* Fe6Co in I4/mmm: EAM (force field) bulk modulus B 174 GPa
* WPt4 in I4/m: DFT (PBEsol) formation energy -0.29 eV per atom
* Fe5Si in P-3m1, No. 164: MACE-MPA-0 (machine-learned potential) atomic volume 11.4 Å3/atom
* ordered MgAs1.75P0.25 in P1, No. 1: DFT (PBEsol) formation energy -0.24 eV per atom
* ScCo in Pm-3m: DFT (PBEsol) largest local magnetic moment (spin contribution) 0.153 μ_B
* PbSnS2 in R-3m, No. 166, substitutional aluminum impurity at the tin site, 1 of 7 replaced: rVV10 (remark: doubtful: it includes the strain energy of another functional's geometry) ΔE_sub 0.23 eV
* TaNbW2Co12 in Fmm2, No. 42: HSE06 hybrid DFT (remark: doubtful: it includes the strain energy of another functional's geometry) formation energy 0.19 eV per atom
* Ti5Al in Cmmm, No. 65: HSE06 hybrid DFT atomic volume 16.8 Å3/atom
* LaYNi4Ga2 in P-6m2, No. 187, neutral lanthanum antisite on the nickel site (next to 3 Ga, 1 La, 3 Ni and 3 Y), 32-atom host supercell, chemical potentials taken from the elemental phases: DFT-LDA (remark: doubtful: it includes the strain energy of another functional's geometry) ΔE_f 1.60 eV
* SrRh2B2 in Fddd, No. 70, substitutional oxygen impurity at the boron site, 1 of 12 replaced: HSE06 hybrid DFT density of states within about 0.4 eV of the Fermi energy 0.188 states/eV per atom
* In6N5As in Cm, No. 8, neutral nitrogen-site vacancy (site 2 of 3), 36-atom host supercell, chemical potentials taken from the elemental phases: DFT-LDA (remark: doubtful: it includes the strain energy of another functional's geometry) ΔE_f 1.79 eV
* WRu3Si2 in P4/mmm, neutral Ru vacancy (13-fold site), 24-atom cell: r2SCAN meta-GGA average outward relaxation of the first-neighbor shell around the defect -0.022 angstrom, maximum change in position of a host atom 0.090 angstrom
* SrHf14Si9 in P1, far pair: HSE06 hybrid DFT density of states within about 0.4 eV of the Fermi energy 0.395 states/eV per atom
* SrSnO3 in C2221, Cl substituting for O (site 1 of 4), 1 in 24: r2SCAN meta-GGA calculated largest energy gap near the Fermi level 2.163 eV, calculated E_gap (HOMO-LUMO) 0.000 eV [experiment: undoped SrSnO3 (perovskite, Pnma): optical gap 4.06 eV]
* Cu4Al2InGaO8 in C2/m, No. 12: SevenNet-l3i5 (machine-learned potential) bulk modulus B 156 GPa
* LaZnSi in I41md, No. 109, neutral hydrogen in an interstitial position, 30-atom supercell: HSE06 hybrid DFT density of states within about 0.4 eV of the Fermi energy 0.436 states/eV per atom
* Ba2InO3Br in P4/nmm, No. 129, neutral oxygen-site vacancy (next to 1 In), 28-atom host supercell, chemical potentials taken from the elemental phases: HSE06 hybrid DFT ΔE_f 4.34 eV
* Mg2Cd2STe3 in Cm, (010) surface, 11.1 Å film: HSE06 hybrid DFT calculated band gap E_g 2.65 eV
* BaCuBi (110) surface in I41md, No. 109, 6.6 Å thick film: r2SCAN meta-GGA conduction band minimum below the vacuum level 2.83 eV
* gunningite (H2ZnSO5), neutral sulfur-site vacancy, 36-atom supercell: r2SCAN+rVV10 total magnetic moment per cell 6 μ_B, largest local magnetic moment (spin contribution) 1.469 μ_B
* chalcopyrite ZnSiAs2 in I-42d, No. 122, substitutional tin impurity at the silicon site, 1 of 8 replaced: r2SCAN meta-GGA photon energy at which the absorption coefficient reaches 10 μm⁻¹ 2.235 eV, optical reflectivity at a wavelength of 589 nm 38.43 %, refractive index at 589 nm 4.246, extinction coefficient at 589 nm 0.259, refractive index at 193 nm 1.465, extinction coefficient at 193 nm 2.579
* SrFeO2Cl (100) surface in C2/m, No. 12, 9.5 Å thick film: DFT (PBEsol) (remark: not the ground state) work function Φ 4.61 eV
* Mo2STeSe2 in Pm, No. 6: revTPSS density of states within about 0.4 eV of the Fermi energy 0.326 states/eV per atom
* ordered GaTe0.375Se0.625 in Cm, No. 8, 2D sheet, 2L: r2SCAN+D3(BJ) energy of cleavage 0.29 J/m2
* Gd3Pd3Cd2Sn in Amm2, No. 38: r2SCAN meta-GGA total magnetic moment per atom 2.49 μB per atom
* Ag2Cr2SiS6 in C2/m, No. 12: HSE12 (remark: not the ground state) calculated band gap E_g 2.16 eV
* HfTiMoPd in P4mm, No. 99: DFT (PBEsol) bulk modulus B 174 GPa
* CuAl6 in I4/mmm, Co substituting for Cu, 1 in 5: DFT-LDA (remark: doubtful: it includes the strain energy of another functional's geometry) ΔE_sub -0.97 eV
* Sr3FeN3 in P63/m, No. 176, neutral iron-site vacancy, 28-atom host supercell, chemical potentials taken from the elemental phases: HSE06 hybrid DFT (remark: doubtful: it includes the strain energy of another functional's geometry) ΔE_f 4.18 eV
* Mg2PdAl in P63/mmc, No. 194: HSE06 hybrid DFT density of states within about 0.2 eV of the Fermi energy 0.273 states/eV per atom
* BaPdAg in P-6m2, Pt substituting for Ag, 1 in 12: BEEF-vdW (remark: doubtful: it includes the strain energy of another functional's geometry) ΔE_sub -0.65 eV
* NbZnGa (001) surface in P4/nmm, No. 129, 13.6 Å thick film: HSE06 hybrid DFT calculated band gap E_g 0.00 eV